ordered InTe0.125S0.125Se0.75 [Cm], ε_biax = -0.8% in the (100) plane by r²SCAN+D3(BJ) -> cell length a 34.89 Å, b 4.009 Å, length of lattice vector c 6.932 Å, ρ_calc 5.423 g/cm3, average nearest-neighbour interatomic distance 2.628 Å, shortest bond length from In to its first coordination sphere 2.543 Å